Calculations on SiGe (space group Cm) with PBEsol yield a shortest distance from Si to another atom of 2.357 Å.
With r2SCAN, we obtain for SiC (space group Cm) a shortest distance from Si to another atom of 1.881 Å.